Calculated properties

r2SCAN+D3(BJ) gives C18H12P4 (P-1) (at 2 GPa) a hole mass (harmonic mean over directions) of 0.558 m_e.